At the rev-vdW-DF2 level, atomic phosphorus incorporated interstitially just below the (111)-oriented Pt surface (2.1 P atoms/nm², most stable site up to 2.15 Å deep) shows a vibrational frequency of P in the fixed host (lowest of three modes) of 357 cm⁻¹, a vibrational frequency of P in the fixed host (middle of three modes) of 358 cm⁻¹ and a vibrational frequency of P in the fixed host (highest of three modes) of 433 cm⁻¹.